Calculated properties

At the r2SCAN+U level, Li2Ni23O24 (P2/m) shows a formation energy of -1.3 eV atom⁻¹.
At the optB86b-vdW level, tetradymite-type Sb2Te2Se shows a formation energy of -0.2 eV atom⁻¹.
According to r2SCAN+U, La12CuNi5O24 (P-1) has a formation energy of -3.0 eV atom⁻¹.
At the r2SCAN level, Si3B2N6 (I-43m) shows a formation energy of -1.1 eV atom⁻¹.
At the r2SCAN level, Zr3Be5Si (P-6m2) shows a formation energy of -0.4 eV atom⁻¹.
In experiments on NiO (Fm-3m), the formation enthalpy is -244.35 kJ/mol (298 K). At the r2SCAN+U level, NiO (I4/m) shows a formation energy of -0.9 eV atom⁻¹.
At the r2SCAN level, MgZn5O6 (P31m) shows a formation energy of -1.8 eV atom⁻¹.
According to r2SCAN, Nb4O7 (P-1) has a formation energy of -2.6 eV atom⁻¹.